Simulation summary

At the LAK ΔSCF on r2SCAN geometries level, a Ga atom (with a share of the trapped electrons; neighbours O at 1.84, 1.89 and 1.94 Å; nearest metal In at 2.55 Å; 1.39 Å from the defect) at an O vacancy (charge 0; the missing O was bonded to 2 In and 1 Ga; nearest metals Ga at 1.4 Å, In at 2.1 Å, In at 2.5 Å, Ga at 2.9 Å and Ga at 3.3 Å) in amorphous ternary oxide containing indium and gallium in a mole ratio of 1 to 2 (remark: not checked against measurements; a learned potential made the glass) shows a core-level Ga 2p binding-energy shift (relative to its element's mean in the defect-free film) of -0.55 eV.